When the (0001) facet of WZr4Ge3 (space group P-31m) is calculated with r²SCAN, the surface energy σ is 1.9 J m-2.

We ran r²SCAN on the (013) facet of AuAg2 (space group Immm) and found that its surface energy σ is 0.9 J m-2.

We ran r²SCAN on the (101) facet of TiNi7Li3O11 (space group P1) (remark: may be polar) and found that its surface energy σ is 1.4 J m-2.

We ran r2SCAN+rVV10 on the (01-12) facet of Sb4AsTe4 (space group P-3m1) and found that its surface energy σ is 0.4 J m-2.

When the (01-11) surface of ScZr3Te4 (space group P-3m1) is calculated with r2SCAN+rVV10, the surface energy σ is 1.0 J m-2.

When the (301) facet of β-SiB3 is calculated with r²SCAN (remark: may be polar), the surface energy σ is 2.3 J m-2.

We ran r2SCAN+rVV10 on the (01-18) facet of ZnCdS2 (space group R3m) and found that its surface energy σ is 0.6 J m-2.

When the (11-21) facet of Mo2P (space group P-62m) is calculated with r²SCAN, the surface energy σ is 1.4 J m-2.

We ran PBEsol on the (201) surface of HoScHg (space group Pnma) and found that its surface energy σ is 1.3 J m-2.

We ran r²SCAN on the (11-2) facet of β-RuP4 and found that its surface energy σ is 1.2 J m-2.

When the (210) facet of Co2MgO4 (space group Fd-3m) (no spin) is calculated with r²SCAN (remark: may be polar), the surface energy σ is 2.5 J m-2.

When the (100) facet of PbCs2Ge (space group I-4c2) is calculated with r²SCAN, the surface energy σ is 0.2 J m-2.

We ran r2SCAN+rVV10 on the (10-10) facet of NF3 (space group R3m) and found that its surface energy σ is 0.1 J m-2.

We ran r²SCAN on the (001) facet of CoFe2P6 (space group P-1) (no spin) and found that its surface energy σ is 1.4 J m-2.

We ran r2SCAN+rVV10 on the (010) facet of InLaSe2 (space group Amm2) and found that its surface energy σ is 0.8 J m-2.

When the (105) facet of RhCoHf2Sb2 (space group I-42d) (no spin) is calculated with r²SCAN (remark: may be polar), the surface energy σ is 2.0 J m-2.

We ran r²SCAN on the (01-11) facet of TiSi3C4 (space group P3m1) (remark: may be polar) and found that its surface energy σ is 2.6 J m-2.

We ran r²SCAN on the (112) surface of Fe8NiPd3 (space group P4/mmm) and found that its surface energy σ is 2.1 J m-2.

When the (100) facet of Mg6SiO8 (space group Fm-3m) is calculated with r²SCAN, the surface energy σ is 1.0 J m-2.

We ran r²SCAN on the (104) facet of Ga4CuMg2 (space group P4/mmm) and found that its surface energy σ is 0.7 J m-2.

When the (010) surface of LaGa2N3 (space group Cmc21) is calculated with r²SCAN, the surface energy σ is 1.2 J m-2.

When the (100) facet of half-Heusler BiNiLu (space group F-43m) (no spin) is calculated with r²SCAN, the surface energy σ is 1.3 J m-2.

We ran r²SCAN on the (20-1) facet of W3In2O12 (space group Pm) and found that its surface energy σ is 0.4 J m-2.

We ran r²SCAN on the (102) facet of Ru4TiSi3 (space group I41/amd) and found that its surface energy σ is 2.1 J m-2.

When the (411) facet of Mg4B6O12S (space group I-43m) is calculated with r²SCAN, the surface energy σ is 1.3 J m-2.

When the (110) facet of BeSiB2P4 (space group I-4) is calculated with r²SCAN (remark: may be polar), the surface energy σ is 1.5 J m-2.

When the (11-1) facet of Zr4MgN6 (space group C2/m) is calculated with r²SCAN, the surface energy σ is 1.4 J m-2.

When the (110) facet of AlZnBiS4 (space group P4/nnc) is calculated with r2SCAN+rVV10, the surface energy σ is 0.5 J m-2.

We ran r²SCAN on the (101) facet of Mn2GeSi (space group P21) and found that its surface energy σ is 1.3 J m-2.

When the (130) surface of TaW2B (space group Cmcm) is calculated with r²SCAN, the surface energy σ is 3.4 J m-2.

When the (10-10) facet of W3Tl2Te7I6 (space group P31m) is calculated with r2SCAN+rVV10, the surface energy σ is 0.1 J m-2.

When the (411) facet of GaIn2Mg5 (space group I4/mcm) is calculated with r²SCAN, the surface energy σ is 0.7 J m-2.